First-principles data

Pca2₁ HfO$_2$ with Ba on 3.12% and W on 3.12% of the cation sites, stress-free, one quasi-random Hf30BaWO64 cell, lowest unconstrained path found for polarization reversal in 32 formula units / LDA (remark: not checked against measurements) / polarization switching barrier: 42.2 meV per formula unit
Na-Ga co-doped wurtzite ZnO with 16.7% Na and 16.7% Ga on the cation sites, stress-free, one quasi-random Zn32Na8Ga8O48 cell, lowest unconstrained path found for polarization reversal in 48 formula units / r2SCAN+rVV10 (remark: not checked against measurements) / polarization switching barrier: 46.2 meV per formula unit
Ca-Sn co-doped wurtzite GaN with 16.7% Ca and 16.7% Sn on the cation sites, stress-free, one quasi-random Ga32Ca8Sn8N48 cell, lowest unconstrained path found for polarization reversal in 48 formula units / r²SCAN (remark: not checked against measurements) / polarization switching barrier: 77.1 meV per formula unit
wurtzite AlN with Be on 16.7% of the cation sites and Ti on 16.7% of the cation sites, stress-free, one quasi-random Al32Be8Ti8N48 cell, lowest unconstrained path found for polarization reversal in 48 formula units / GGA-PBEsol (remark: not checked against measurements) / polarization switching barrier: 60.3 meV per formula unit
Pca2₁ ZrO$_2$ with Sr on 3.12% and Mo on 3.12% of the cation sites, stress-free, one quasi-random Zr30SrMoO64 cell, uniform polarization reversal with the polar and spacer layers swapping roles / HSE06 on r2SCAN+rVV10 geometries (remark: not checked against measurements) / polarization switching barrier: 23.2 meV per formula unit
polar orthorhombic (Pca21) ZrO$_2$ with La on 6.25% of the cation sites and F on 3.12% of the anion sites, stress-free, one quasi-random Zr30La2O62F2 cell, uniform polarization reversal with oxygen crossing the cation planes, through Pbcm / LDA (remark: not checked against measurements) / polarization switching barrier: 136.4 meV per formula unit / relative energy of the reversed state (initial state = 0, dopants not redistributed): 5.1 meV per formula unit / half of the polarisation reversal 2P_s along the c-axis: 66.6 μC/cm²
vacancy-compensated Cr-doped Pca2₁ HfO$_2$, Cr on 12.5% of cation sites and vacancies on 3.12% of O sites, stress-free, one quasi-random Hf28Cr4O62 cell, uniform polarization reversal with oxygen crossing the cation planes, through Pbcm / LDA (remark: not checked against measurements; includes an atom's hop to another site) / polarization switching barrier: 165.4 meV per formula unit / relative energy of the reversed state (initial state = 0, dopants not redistributed): 22.2 meV per formula unit / half of the polarisation reversal 2P_s along the c-axis: 75.1 μC/cm²
wurtzite ZnO alloyed with Ca at 25% of the cation sites, (0001) film at 0% biaxial strain, one quasi-random Zn36Ca12O48 cell, uniform polarization reversal through the layered hexagonal structure / HSE06 on r2SCAN+rVV10 geometries (remark: not checked against measurements) / polarization switching barrier: 199.6 meV per formula unit
polar orthorhombic (Pca21) HfO2 with Pr on 6.25% of the cation sites and compensating vacancies on 1.56% of the O sites, stress-free, one quasi-random Hf30Pr2O63 cell, lowest unconstrained path found for polarization reversal in 32 formula units / r2SCAN+rVV10 (remark: not checked against measurements) / polarization switching barrier: 45.7 meV per formula unit
vacancy-compensated Ba-doped Pca2₁ HfO$_2$, Ba on 6.25% of cation sites and vacancies on 3.12% of O sites, (001) film at 0% biaxial strain, one quasi-random Hf30Ba2O62 cell, lowest unconstrained path found for polarization reversal in 32 formula units / LDA (remark: not checked against measurements) / polarization switching barrier: 24.6 meV per formula unit
vacancy-compensated La-doped Pca2₁ HfO$_2$, La on 6.25% of cation sites and vacancies on 1.56% of O sites, (111) film at +2% biaxial strain, one quasi-random Hf30La2O63 cell, uniform polarization reversal through the tetragonal structure / HSE06 on r2SCAN+rVV10 geometries (remark: not checked against measurements; the tetragonal structure is distorted) / polarization switching barrier: 55.0 meV per formula unit
Pca2₁ HfO$_2$ with Ca on 3.12% and Mo on 3.12% of the cation sites, stress-free, one quasi-random Hf30CaMoO64 cell, lowest unconstrained path found for polarization reversal in 32 formula units / GGA-PBEsol (remark: not checked against measurements) / polarization switching barrier: 43.5 meV per formula unit
Ca-Hf co-doped wurtzite GaN with 8.33% Ca and 8.33% Hf on the cation sites, (0001) film at -2% biaxial strain, one quasi-random Ga40Ca4Hf4N48 cell, lowest unconstrained path found for polarization reversal in 48 formula units / r²SCAN (remark: not checked against measurements) / polarization switching barrier: 103.8 meV per formula unit
polar orthorhombic (Pca21) Hf0.5Zr0.5O2 with Al on 6.25% of the cation sites and Ta on 6.25% of the cation sites, (001) film at -2% biaxial strain, one quasi-random Hf14Zr14Al2Ta2O64 cell, lowest unconstrained path found for polarization reversal in 32 formula units / r2SCAN+rVV10 (remark: not checked against measurements; the path passes a structure below both polar states) / polarization switching barrier: 35.4 meV per formula unit
vacancy-compensated Lu-doped Pca2₁ ZrO$_2$, Lu on 6.25% of cation sites and vacancies on 1.56% of O sites, (001) film at -2% biaxial strain, one quasi-random Zr30Lu2O63 cell, uniform polarization reversal with oxygen crossing the cation planes, through Pbcm / r²SCAN (remark: not checked against measurements) / polarization switching barrier: 132.4 meV per formula unit / relative energy of the reversed state (initial state = 0, dopants not redistributed): 1.6 meV per formula unit / half of the polarisation reversal 2P_s along the c-axis: 66.0 μC/cm²
Zn-Hf co-doped wurtzite AlN with 8.33% Zn and 8.33% Hf on the cation sites, (0001) film at +1% biaxial strain, one quasi-random Al40Zn4Hf4N48 cell, lowest unconstrained path found for polarization reversal in 48 formula units / LDA (remark: not checked against measurements) / polarization switching barrier: 77.5 meV per formula unit